First-principles data

1. a-SiO2 terminated by OH at an areal density of 4.1 nm⁻², band of the antisymmetric deformation of CH3 bonded to O (4 modes per cell) at the reacting site after the step O-H* + SiPh(OMe)3 → O-SiPh(OMe)2* + MeOH, 1.5 nm² surface cell: r2SCAN+rVV10 (remark: not checked against measurements; one small patch, and a learned potential made the glass; the product may have lower forms) integrated IR absorption intensity per cell, polarised along the surface normal 7.7 km/mol
2. Si(001)-(2×1) slab with the remaining surface sites passivated by hydrogen, band of the bend of SiH bonded to two Si (mixed with the bend of H bonded to two Si; the lower in wavenumber of 2 such; one mode per cell) at the reacting site after the step Cl* + H* → HCl(g) (with both atoms from the first of two neighbouring top atoms that aren't dimerised (SiH-Cl and SiH-H); each site atom also has an outer H), 2.4 nm² surface cell: DFT (PBEsol) (remark: not checked against measurements; the product may have lower forms) integrated IR absorption intensity per cell, polarised along the surface normal 0.1 km/mol
3. hydroxylated (-111) face of monoclinic-phase HfO2 with singly coordinated OH at 2.3 nm⁻² and bridging OH at 2.3 nm⁻², band of the bend of OH bonded to two Hf (the higher in wavenumber of 2 such; 2 modes per cell) at the reacting site before the step O-H* + SiMe3(NMe2) → O-SiMe3* + HNMe2, 1.3 nm² surface cell: r2SCAN+rVV10 (remark: not checked against measurements) integrated IR absorption intensity per cell, polarised along the surface normal 2.0 km/mol
4. (0001) surface of β-Si3N4 bearing 6.0 NH2 and 6.0 NH per square nanometer, band of the torsion of CH3 bonded to N (mixed with the rock of CH3 bonded to N; the higher in wavenumber of 2 such; 2 modes per cell) at the reacting site after the step N-H* + HfCp(NMe2)3 → N-Hf(C5H5)(NMe2)2* + HNMe2, 1.5 nm² surface cell: r2SCAN+rVV10 (remark: not checked against measurements; the product may have lower forms; less sure, as it couples to atoms that were held) integrated IR absorption intensity per cell, polarised along the surface normal 9.7 km/mol
5. GaN(10-10), with one NH2 on each top Ga and one H on each top N, band of the symmetric N-H stretch of weakly hydrogen-bonded NH2 bonded to Ga (6 modes per cell), 1.0 nm² cell: rev-vdW-DF2 (remark: not checked against measurements) integrated IR absorption intensity per cell, polarised along the surface normal 0.0 km/mol
6. bare (0001)-oriented Ru, band of the C-H stretch of CH bonded to two C and Ru (the higher in wavenumber of 2 such; 3 modes per cell) at the reacting site after the step aniline → NHPh* + H* (aniline dissociates at a bond to H), 1.0 nm² surface cell: DFT (PBEsol) (remark: not checked against measurements; the product may have lower forms) integrated IR absorption intensity per cell, polarised along the surface normal 0.1 km/mol
7. OH/H-terminated Ge(100)-(2×1) (one of each per dimer, all OH on the same side of the dimer row), band of the Hf-O stretch of O bonded to Ge and Hf (mixed with the Ge-O stretch of O bonded to Ge and Hf; one mode per cell) at the reacting site after the step O-H* + HfCl4 → O-HfCl3* + HCl, 1.3 nm² surface cell: rev-vdW-DF2 (remark: not checked against measurements; the product may have lower forms) integrated IR absorption intensity per cell, polarised along the surface normal 130 km/mol
8. clean Si0.25Ge0.75(001)-2×1, band of the umbrella of SiH3 bonded to Si (one mode per cell) at the reacting site after the step Si2H6(g) → Si2H5* + H* (at the two atoms of one dimer (bare Si and bare Si)), 2.5 nm² surface cell: r2SCAN+rVV10 (remark: not checked against measurements; this method's intensities are noisy on Si and Ge, and weak ones by twofold or more; the product may have lower forms) integrated IR absorption intensity per cell, polarised along the surface normal 13 km/mol
9. (000-1)-oriented 4H-SiC with bilayer surface steps and an adlayer of H, band of the Si-H stretch of SiH bonded to three C (one mode per cell) at the reacting site before the step SiH2(g) + H* → SiH3* (at a surface Si atom at a step's edge; with very narrow terraces), 2.6 nm² surface cell: r2SCAN+rVV10 (remark: not checked against measurements) integrated IR absorption intensity per cell, polarised along the surface normal 6.5 km/mol
10. (10-10) surface of AlN with one NH2 group bonded to each outermost aluminum and one hydrogen atom to each outermost nitrogen, band of the C-C stretch of CH3 bonded to C (mixed with the rock of CH3 bonded to C; one mode per cell) at the reacting site after the step N-H* + Hf(NEtMe)4 → N-Hf(NEtMe)3* + HNEtMe, 0.9 nm² surface cell: DFT (PBEsol) (remark: not checked against measurements; the product may have lower forms; rough, from few k-points) IR intensity per cell summed over both in-plane directions 2.7 km/mol
11. hydroxylated α-Al2O3(0001) with a bridging OH density of 15.3 nm⁻², band of the C-C stretch of CH3 bonded to C (one mode per cell) at the reacting site after the step O-H* + Hf(MeCp)2Me(OMe) → O-Hf(MeCp)2(OMe)* + CH4, 1.4 nm² surface cell: DFT (PBEsol) (remark: not checked against measurements; the product may have lower forms) integrated IR absorption intensity per cell, polarised along the surface normal 0.2 km/mol